Computed values

r²SCAN run on Mg3Cd2Zn3O8 (magnesium cadmium zinc oxide) [Cm, no. 8] finished: shortest distance from Zn to its first shell of neighbours = 1.964 Å, longest distance from Zn to its first shell of neighbours = 2.015 Å
HSE run on Zr2VAl3 [R-3m], spins alternating (0001) planes finished: density of states within about 0.4 eV of the Fermi level = 0.334 states/eV per atom, largest spin moment on one atom = 2.431 μB
r²SCAN run on rock-salt LaSb finished: formation energy = -1.5 eV/atom; vs lab value: formation enthalpy -70.8 kcal/mol (NaCl type)
DFT-LDA run on nevskite (BiSe) finished: calculated band gap = 0.0 eV
DFT-LDA run on Ni-Pt-Cu compound Ni3Pt4Cu [P4/mmm, no. 123], +2% axial strain in the [001] direction finished: net magnetic moment = 0.3 μB/atom
GGA-PBEsol run on FeNi4Cd3 [P4/mmm], on the lattice of FeNi4Zn3 finished: net magnetic moment = 0.4 μB/atom
GGA-PBEsol run on MgFeCl6 (magnesium iron chloride) [R-3, no. 148], AFM, alternating (10-10) planes finished: net magnetic moment = 0.0 μB/atom
SevenNet-0 (machine-learned potential) run on RuNi3Al4 [P4/mmm] finished: formation energy = -0.7 eV/atom